Q: What does PBEsol give for delafossite CuAlO2 in R-3m (+1% biaxial strain in the (0001) plane, other dimensions held)?
A: The average nearest-neighbour interatomic distance is 1.874 Å, the shortest bond length from Cu to its first coordination sphere is 1.859 Å and the longest Cu bond length in the first coordination shell is 1.859 Å.

Task: estimate the PBEsol result for NaCl-type ZrB in Fm-3m (on the lattice of ZrC).
Answer: average nearest-neighbour interatomic distance 2.336 Å and avg. NN distance at the B site (6 neighbors) 2.336 Å

Q: What does PBEsol give for TiRh2In in Fm-3m (on the lattice of TiCu2In)?
A: The average nearest-neighbour interatomic distance is 2.670 Å and the avg. NN distance at the Rh site (8 neighbors) is 2.670 Å.

Q: What does PBEsol give for cubic LuIr intermetallic in Pm-3m (constrained to the ScIr lattice)?
A: The average nearest-neighbour interatomic distance is 2.764 Å and the avg. NN distance at the Lu site (8 neighbors) is 2.764 Å.